1. gas-phase dissociative electron attachment e⁻ + Mg(OH)(OMe) → Mg(OMe) + OH⁻: CCSD(T)//ωB97X-D3(BJ) (remark: not checked against measurements) thermodynamic threshold (T = 0 K) 2.94 eV
2. Ti + Mn system (two neutral atoms in free space), lowest state found, referenced to the free atoms: scalar-relativistic LDA (remark: not checked against measurements) interaction energy ΔE_int at 0.2 Å 10273.3 eV, interaction energy ΔE_int at 0.25 Å 6339.7 eV, interaction energy ΔE_int at 0.3 Å 4060.0 eV, interaction energy ΔE_int at 0.35 Å 2713.7 eV, interaction energy ΔE_int at 0.4 Å 1894.7 eV, interaction energy ΔE_int at 0.45 Å 1376.6 eV
3. pristine W(110), MoCl5 adsorbed on a full inhibitor layer of acetic acid (bound by AcOH → C2H3O2* + ½ H2; 7.4 per nm²), less one molecule per cell,, surface cell area 1.48 nm²: r²SCAN+rVV10 (remark: not checked against measurements; the adsorbed precursor is ionized, so this holds only at about one per cell) energy change on adsorption of the intact molecule (negative if bound) -2.07 eV
4. the gas-phase dissociation MnMe(CO)⁻ → MnMe⁻ + CO: ωB97M-V//ωB97X-D3(BJ) (remark: not checked against measurements; spin-contaminated) dissociation energy at 0 K 0.53 eV
5. amorphous InGaZnO4 of low density (5.53 g/cm³), O atom (bonded to 1 Ga and 3 Zn at 1.86 to 2.16 Å), defect-free, quenched sample 5: r²SCAN with semicore states (remark: such values missed their lab check; a learned potential made the glass) ¹⁷O quadrupole coupling constant (C_Q) 3.80 MHz
6. amorphous Al2O3 with 7.2 OH/nm², reaction Hhfac → hfac* + H* (by O-H scission; Hhfac = hexafluoroacetylacetone (enol)), at a gas pressure of 10 Pa, in a 1.11 nm² simulation cell: transition-state theory on r²SCAN+rVV10 (remark: this method missed its lab check on sticking probabilities; no saddle was found; one patch of a glass that a learned potential made; the path is probably at a poor site; the product can fall back, so it assumes a further step that takes 1 s; the slab has a lower form; with estimated vibrations) log10(r_net / s⁻¹) per site at 150 °C, competing reactions neglected -5.2, log10(r_net / s⁻¹) per site at 250 °C, competing reactions neglected -6.3, log10(r_net / s⁻¹) per site at 350 °C, competing reactions neglected -7.7, log10(r_net / s⁻¹) per site at 450 °C, competing reactions neglected -8.8
7. C2H4 adsorbed on Si-terminated NiSi2(111): rev-vdW-DF2 (remark: this method missed its lab check) adsorption energy E_ads (negative = bound) -1.13 eV, reaction energy of formation from gaseous CH4 and gaseous H2 1.22 eV
8. vacancy-compensated Ca-doped Pca2₁ HfO2, Ca on 9.38% of cation sites and vacancies on 4.69% of O sites, zero stress, single Hf29Ca3O61 SQS, single domain, axis 1 ∥ long axis, axis 3 ∥ P (fluorite reference): PBEsol (remark: not checked against measurements; the polar phase is strongly distorted; a more distorted form of the stress-free polar phase is lower) elastic tensor component C44 62 GPa, elastic tensor component C55 57 GPa, elastic tensor component C66 79 GPa
9. Ti-doped tetragonal HfO2 (P42/nmc) with 6.25% of the cation sites substituted, film constrained in plane to the (001) net of the polar phase, biaxially strained by -3%, own lowest-energy orientation, alloy modeled by one Hf30Ti2O64 SQS: PBEsol (remark: the same calculation in r2SCAN+rVV10 missed its lab check; the tetragonal cell is distorted, and is tetragonal only on average) direction-averaged clamped-strain static permittivity 31.6, static εzz at fixed strain (z along both the film normal and the fourfold axis) 19.1, smallest eigenvalue of the static εr tensor at zero strain change 19.0, ε2^S (static, ε1^S ≤ ε2^S ≤ ε3^S, principal values) 33.6, highest principal static k value at fixed strain 42.4
10. TiO2 in the rutile structure with Ce occupying 1 of the Ti sites in 8 formula units, stress-free, space group Cm, the ideal rutile cell's axes a ≤ b, single domain at 0 K and fixed strain: r²SCAN+rVV10 with PBEsol's Born charges and ε∞ (remark: this method missed its lab check; functionals disagree on how polar it is; the cell is polar, so this may be a frozen ferroelectric's response; its symmetry isn't settled; undoped rutile TiO2 comes out much too soft) mean static dielectric constant ε0 131, static dielectric constant ε0 in the a direction 104, b-axis static dielectric constant 104, total (ionic + electronic) dielectric constant in the c direction 185
11. In-Ga-Zn oxide (amorphous, 3:1:1 metal atomic ratio), O atom (of a hydroxyl; neighbours In at 2.24 Å (which has 5 O), In at 2.33 Å (6 O), In at 2.37 Å (6 O), Zn at 2.49 Å (5 O); H at 0.972 Å; 0.97 Å from the defect) at interstitial H (charge +1; as a hydroxyl; nearest metals Zn at 2.5 Å, In at 2.7 Å, Zn at 2.7 Å, In at 2.8 Å and Zn at 2.8 Å): HSE06 on r²SCAN geometries (remark: such values missed their lab check; a learned potential made the glass) ¹⁷O quadrupole coupling constant (C_Q) -6.89 MHz, asymmetry ηQ of the quadrupole coupling tensor 0.21
12. Si27C18O45H54 model of organosilicate glass (SiCOH) with a methyl-to-silicon ratio of 2:3, one He atom, at the migration bottleneck of one model cell, inside a ring containing 13 Si and 13 O, centre 1.48 Å from the nearest atom of the guest-free glass, minimum guest–host distance 2.21 Å (He–H): rev-vdW-DF2 on r²SCAN+rVV10 geometries (remark: not checked against measurements; the glass is a bond-switching model) Ea for permeation (highest transition state on the easiest route through the glass vs. the free gas) 0.23 eV, diffusion activation energy ED (maximum along the most favourable pathway through the glass, measured from the most stable site) 0.29 eV
13. H-terminated Ge(111) (one H per surface Ge atom), etch step (*Ge)3GeH + HF(g) → (*Ge)2GeHF + *GeH (HF breaking the Ge-Ge back bond), cell area 1.25 nm²: transition-state theory on RPBE//r²SCAN+rVV10 (remark: r2SCAN+rVV10 missed its lab check on barriers) log10(r/s⁻¹) for barrier crossing per vacant site from the gas at 1 Torr and 25 °C -30.4, log10(r/s⁻¹) for barrier crossing per vacant site from the gas at 1 Torr and 250 °C -16.0, log10(r/s⁻¹) for barrier crossing per vacant site from the gas at 1 Torr and 600 °C -8.2
14. H12Si108 model of a-Si:H with 10% H, reaction Si-H + HF → Si-F + H2 of one molecule with one Si-H bond, at one 1.5 Å bond picked for a low product, with the attacked Si bonded to 1 H and 3 Si, and the leaving H to 1 Si, at the transition state: r²SCAN+rVV10 (remark: a learned potential made the glass) attacked-Si Bader charge 0.53 e, AIM charge on the departing hydrogen atom -0.50 e, net Bader charge on the reacting molecule's F -0.77 e, Bader charge of the transferred hydrogen 0.46 e
15. F atom loss from gaseous CH3CF2 to form CH3CF, parent molecule: 1,1-difluoroethyl radical: B2GP-PLYP-D3(BJ)//ωB97X-D3(BJ) (remark: not checked against measurements) energy required to break the bond at T = 0 K 4.70 eV
16. gaseous IrCl3(NH2)⁻, triplet, anion of: amidotrichloroiridium: ωB97X-D3(BJ) (remark: a ground state's spin is unsure) shortest center-to-ligand Ir-Cl distance 2.287 Å, largest Ir–Cl separation between centre and ligand 2.335 Å, Ir-N internuclear distance 1.906 Å, smallest Cl–Ir–Cl bond angle 92 °, widest angle at iridium between two Ir–Cl bonds 177 °, Cl-Ir-N bond angle (min.) 88 °
17. Si2CN4 (Aea2), boron replacing carbon (B_C), for atomic reservoirs at Δμ(B) = -2.75 eV and Δμ(C) = 0 eV, zero being the pure element: r²SCAN with HSE06 band edges (remark: the host itself is unstable; the chemical potentials are unsure; not checked against measurements) formation energy at the VBM for charge state -1 4.84 eV, defect formation energy at mid-gap 1.96 eV
18. amorphous In-Ga-Zn oxide (In:Ga:Zn = 3:1:2), Zn atom (bonded to 4 O; 3.37 Å from the defect) at interstitial H (charge -1; as H on metal; nearest metals Ga at 1.6 Å, Zn at 2.1 Å, In at 3.1 Å, Zn at 3.2 Å and In at 3.3 Å): r2SCAN (remark: such values missed their lab check; a learned potential made the glass; usually not the lowest form at this charge; includes a lasting rearrangement of the glass) ⁶⁷Zn NQCC (C_Q) 13.1 MHz, asymmetry ηQ of the quadrupole coupling tensor 0.27
19. a-Si3N4 surface bearing 4.3 NH2 groups and 4.3 NH groups per nm², reaction [C2H3O2]* + Mo(NtBu)2(NMe2)2 → NMe2* + [C2H3O2]Mo(NtBu)2(NMe2) (Mo(NtBu)2(NMe2)2 = bis(tert-butylimido)bis(dimethylamido)molybdenum) at a full inhibitor layer of acetic acid (bound by AcOH + NH2* → C2H3O2* + NH3; 4.3 per nm²), surface cell area 1.16 nm²: r²SCAN+rVV10 (remark: an unconfirmed saddle; one patch of a glass that a learned potential made; other bonds change too; the slab has a lower form) Bader atomic charge of the Si atom taking part in the reaction, at the transition state 3.16 e, Bader atomic charge of the O atom taking part in the reaction, at the transition state -1.28 e, Bader atomic charge of the Mo atom taking part in the reaction, at the transition state 2.31 e, Bader atomic charge of the N atom taking part in the reaction, at the transition state -1.42 e
20. wurtzite ZnO (P63mc), Co on Zn's site, in its lowest form at each charge: r2SCAN (remark: not checked against measurements) relaxation volume in charge state 0 0.0 Å3, strain derivative of the formation energy in charge state 0 under tensile biaxial strain in the (001) plane 0 meV/%, ∂E_form/∂ε for [100] uniaxial loading with free lateral relaxation, tensile strain positive, charge 0 0 meV/%
21. AlCl3 on non-crystalline SiO2 with 2.1 O–SiMe3 and 2.1 OH per nm², molecular adsorbate, areal density 0.69 nm⁻²: ωB97M-V//r²SCAN+rVV10 (remark: not checked against measurements; distant slab atoms move, so it may depend on the cell's size; one small patch, and a learned potential made the glass; counts from the monomer, though the vapour can be largely dimers; the surface is metastable, as it has a lower form) adsorption energy (negative if bound) -1.81 eV
22. amorphous HfO2 with 6.7 OH/nm², reaction O-H* + Hf(NMe2)4 → O-Hf(NMe2)3* + HNMe2 (Hf(NMe2)4 = tetrakis(dimethylamido)hafnium) at a full inhibitor layer of ethanethiol (bound by EtSH + OH* → C2H5S* + H2O; 3.3 per nm²), less one molecule per cell,, surface cell area 1.19 nm²: rev-vdW-DF2//r²SCAN+rVV10 (remark: not checked against measurements; one patch of a glass that a learned potential made; the separated products may be too high) net reaction energy with reactants and products at infinite separation -1.23 eV
23. the aqueous reaction HF + Si(OH)3(CH2CH2SiH3) → SiH3(CH2CH3) + SiF(OH)3, undissociated molecules at 1 mol/L in pure water, no explicit solvent: r²SCAN-D4/SMD//B3LYP-D4 (remark: checked against only a few measurements; the continuum hydrates HF too weakly) ΔrG(25 °C) -149.1 kJ mol⁻¹
24. atomic O adsorbed on bare C54-TiSi2(001), coverage of 0.64 nm⁻²: RPA@PBEsol//r²SCAN+rVV10 (remark: not checked against measurements; the thin slab distorts; the surface is metastable, as it has a lower form) adsorption energy (negative if bound) -6.30 eV